Computed values

Formula & System & Theory & Remark & log10 of the equilibrium fractional coverage by the intact molecule at 250 °C, ignoring reactions \\
\hline
a-SiO$_{2}$ in the dried state (surface concentration of free OH: 1.4/nm²) with Si sites that are strained and exposed & HfCl4 adsorbed on a full inhibitor layer of butanethiol (bound by BuSH → C4H9S* + H*; 0.7 per nm²), cell footprint 1.45 nm², gas pressure set to 10 Pa & transition-state theory on r2SCAN+rVV10 & not checked against measurements; one patch of a glass that a learned potential made; the slab has a lower form; with estimated vibrations & -3.4 \\